Computed values

Q: What does optB88-vdW give for Br$_{2}$CsNa in P4/nmm, no. 129 ((001) plane strained biaxially by +1.5%) (remark: doubtful)?
A: The harmonic mean of the directional hole effective masses is 1.425 m_0.

Q: What does TPSS give for CoMn in P3m1, no. 156?
A: The calculated VBM–CBM gap is 0.00 eV.

Q: What does rMGGAC give for Hf2VS6 in R-3?
A: The near-Fermi-level density of states (DOS, window half-width ≈ 0.2 eV) is 0.460 states/eV per atom, the spin polarisation near the Fermi level is 87.69 % and the largest single-site spin moment (m$_{max}$) is 1.321 μB.

Task: estimate the PET-OMat-S (machine-learned potential) result for Co$_{5}$Fe$_{4}$Pd$_{4}$ in I4/m, no. 87.
Answer: atomic volume 12.7 A^3/atom

Q: What does r²SCAN+D3(BJ) give for HfSe$_{8}$TaZr$_{2}$ in P2/m, no. 10 (uniaxially strained by +0.8% along [100])?
A: The calculated VBM–CBM gap is 0.00 eV.

Task: estimate the PBEsol result for Be$_{2}$HgTe$_{3}$ in Imm2, no. 44.
Answer: calculated smallest valence-to-conduction band gap at the same k-point 1.356 eV

Q: What does DD-r²SCANH give for CrFCl2 in Immm (+2% biaxial strain in the (001) plane)?
A: The largest single-site spin moment (m$_{max}$) is 2.964 μB.

Task: estimate the HSE06 result for LaLu$_{3}$O$_{9}$Y$_{2}$ in Cm, no. 8.
Answer: unit-cell parameter a 13.97 angstrom, b lattice parameter 3.487 angstrom, lattice constant c 8.631 angstrom, D$_{calc}$ 7.891 g/cm3, mean nearest-neighbour (NN) spacing 2.234 angstrom and lattice angle β of the conventional cell 99.37 deg